{"formula": "TiWCP", "sg": "No. 160", "xc": "DFT (r2SCAN)", "density of states within about 0.2 eV of the Fermi level [states/eV per atom]": 0.505, "mean Fermi velocity [10⁵ m/s]": 4.061}
{"formula": "Bi₃SbTe₄Se₂", "case": "two-dimensional crystal", "xc": "DFT-LDA", "remark": "doubtful", "ionization potential [eV]": 5.57}
{"formula": "HfZrVTiO₈", "sg": "No. 6", "xc": "DFT (PBE)", "remark": "doubtful: it includes the strain energy of another functional's geometry", "energy of mixing from HfZr2TiO8 and HfV2TiO8 in the Pm structure [meV/atom]": 8.070}
{"formula": "HfTiSO", "sg": "No. 156", "case": "Vac_O (q = 0) center, 36 atoms/cell", "xc": "DFT (PBEsol)", "mean outward shift of the defect site's first shell of neighbours [Å]": 0.025, "largest shift of a host atom [Å]": 0.066}
{"formula": "ordered Ga₀.₅Al₀.₅Sb", "sg": "No. 156", "case": "Ga_Sb (q = 0) center (site 6 of 6), 36-atom simulation cell, with respect to the elemental phases", "xc": "DFT (PBEsol)", "remark": "doubtful: it includes the strain energy of another functional's geometry", "formation energy [eV]": 1.20}
{"formula": "(100) ordered Ge₀.₇₅Si₀.₂₅ surface", "sg": "No. 12", "case": "film thickness: 6.5 Å, termination: H", "xc": "vdW-DF", "theoretical smallest direct gap [eV]": 1.222}
{"formula": "merenskyite (palladium ditelluride)", "case": "(101̄0) slab, 10.6 Å thick film", "xc": "DFT (r2SCAN)", "work function [eV]": 4.96}
{"formula": "(001) ZrVP surface", "sg": "No. 62", "case": "11.7 Å thick film", "xc": "DFT (r2SCAN)", "remark": "doubtful: it includes the strain energy of another functional's geometry", "surface energy [J/m²]": 2.38}